Simulation summary

Rh3Zn2Sb (space group P-3m1), (11-20) surface, 8.7 Å film by DFT (PBEsol) => DOS within ~0.2 eV of E_F 0.484 states/eV per atom
Rh₃Co₂Al₅ (space group P2/m) by DFT (LDA) => DOS within ~0.4 eV of E_F 0.399 states/eV per atom
B2 YAl by vdW-DF3-opt1 => DOS within ~0.2 eV of E_F 0.374 states/eV per atom, average Fermi velocity 5.416 10⁵ m/s
Mg12RhIn3 (space group P4/mmm), Tl substituting for In (site 2 of 2), 1 in 6 by DFT (r2SCAN) => a-axis lattice constant 4.422 Å, c 17.16 Å, average bond length at the dopant site (12 nearest neighbors) 3.161 Å, per-atom volume change ΔV/V_0 0.148 %
RhAl₅ (space group I4/mcm), Cd-for-Al substitution (2-fold site), 1 in 20 by hybrid DFT (HSE06) => DOS within ~0.4 eV of E_F 0.292 states/eV per atom
Cu₂HfSe₃ (space group P2₁/m), 2D form, 1 layer by HISS+SOC => electron affinity χ 4.2 eV
Ca4CuNi (space group Pmn21) by DFT (r2SCAN) => ρ 2.632 g/cm3, ⟨d_NN⟩ 2.771 Å, a-axis lattice constant 4.074 Å, cell length b 6.026 Å, c 14.52 Å, mean separation ⟨d⟩ between nickel and its 2 closest neighbors 2.415 Å
TiMo₂RuN₄ (space group P3̄m1), B-for-N substitution (next to 3 Mo and 3 Ru), 1 in 16 by SG4 => DOS within ~0.4 eV of E_F 0.577 states/eV per atom
Mg2VO4 (space group Fd-3m), Zr substituting for Mg, 1 in 8 by DFT (LDA) => DOS within ~0.4 eV of E_F 0.379 states/eV per atom, spin polarisation in the vicinity of the Fermi level 99.11 %, total magnetic moment per cell 6 μ_B, largest single-site spin moment (m_max) 1.459 μ_B
HfNiGe(101̄0) surface (space group P6₃mc), 10.6 Å film by TM => DOS within ~0.2 eV of E_F 0.633 states/eV per atom
V₄Ru₃Co (space group P4/mmm) by MACE-MPA-0 (machine-learned potential) (remark: without LO-TO splitting) => highest-frequency Γ mode without LO–TO splitting 266 cm⁻¹
TaW2Mo3 (space group P4/mmm), neutral W-on-Ta antisite, 24-atom cell by SG4 => DOS within ~0.4 eV of E_F 0.502 states/eV per atom